Simulation summary

* EuAcPd4 (F-43m): r²SCAN real relative permittivity (n² − k²) at 633 nm -1.5, ε″(633 nm) 24
* Ir-Pt-Ga compound IrPtGa2 (P4/mmm, no. 123): r²SCAN real relative permittivity (n² − k²) at 633 nm -2.7, ε″(633 nm) 15